Computed values

Calculations on the Ru interstitial (Ruᵢ) in o-HfO₂ [No. 29] with DD-RSH-CAM (remark: a lower state may be missing; the carriers may be the host's own; a charge may not be stable; a further charge may be stable; this method missed its lab check) yield a maximum stable charge state of 5 e.

Calculations on the Mn interstitial (Mnᵢ) in w-AlN with DD-RSH-CAM (remark: a lower state may be missing; a charge may not be stable; this method missed its lab check) yield a maximum stable charge state of 4 e and a lower end of the stable charge-state range of -2 e.